Computed values

| Crystal | Symmetry | System | Method | Remark | Result |
|---|---|---|---|---|---|
| monoclinic ZrO2 | P21/c | Sr on Zr's site | r2SCAN meta-GGA | this charge state isn't settled | r_min(Sr–O), charge state q = +2 2.31 Å; off-center distance of the Sr dopant, charge state +2 0.78 Å; r_min(Sr–O), charge state q = +1 2.30 Å; off-center distance of the Sr dopant, charge state +1 0.24 Å |
| B-Ta₂O₅ | C2/c, monoclinic | point defect Sr_{Ta} | DD-RSH-CAM | - | r_min(Sr–O), charge state q = +3 2.29 Å; off-center distance of the Sr dopant, charge state +3 0.40 Å; r_min(Sr–O), charge state q = +1 2.26 Å; off-center distance of the Sr dopant, charge state +1 0.38 Å; r_min(Sr–O), charge state q = -1 2.29 Å; off-center distance of the Sr dopant, charge state -1 0.44 Å |
| GaInZnO₄ | R3m, rhombohedral | point defect Sr_{Ga} | r2SCAN meta-GGA | - | r_min(Sr–O), charge state q = 0 2.23 Å; off-center distance of the Sr dopant, charge state 0 0.03 Å; r_min(Sr–O), charge state q = -1 2.25 Å; off-center distance of the Sr dopant, charge state -1 0.08 Å |
| anatase TiO₂ | - | point defect Sr_{Ti} | r2SCAN meta-GGA | - | r_min(Sr–O), charge state q = 0 2.24 Å; off-center distance of the Sr dopant, charge state 0 0.61 Å |